Simulation summary

HISS run on interstitial H near the interface of Si3N4 on the polar faces of Al0.25Ga0.75N, interface 2: Si3N4 on N-face Al0.25Ga0.75N(000-1), distance into amorphous Si3N4: 5.4 Å, coordination at charge +1: 1 N, at charge -1: 1 Si (remark: one site in one model; one charge is only metastable; includes a wider rearrangement of the stack; not converged with the cell's size; the same calculation in HSE06 missed its lab check) finished: transition level above valence band of Al0.25Ga0.75N (+1/0) = 4.92 eV
DFT-r2SCAN run on interstitial H near the interface of Al2O3 on Al0.25Ga0.75N(0001), 1.2 Å into the amorphous Al2O3 from interface 1, the Ga face, (0001), of Al0.25Ga0.75N against Al2O3, bonded to 1 O at charge +1, bonded to 1 Al at charge -1 (remark: one site in one model; a metastable level in HSE06; the H stays a proton, with its electrons on the stack's own atoms; its depth differs with its charge; the same calculation in HSE06 missed its lab check) finished: transition level above valence band of Al0.25Ga0.75N (0/-1) = 2.25 eV
DFT-HSE06 run on Ga dangling bond (backed by three N) with Si in place of the Ga near the interface of SiO2 on the polar faces of Al0.25Ga0.75N, in the Al0.25Ga0.75N layer, 0.6 Å from its metal-polar (0001) boundary with SiO2 (interface 1) (remark: one site in one model; one charge is only metastable; the defect moves or rebonds away from this site; this method missed its lab check) finished: transition level above valence band of Al0.25Ga0.75N (0/-1) = 4.07 eV, transition level above valence band of Al0.25Ga0.75N (0/-2) = 4.06 eV, transition level above valence band of Al0.25Ga0.75N (-1/-2) = 4.06 eV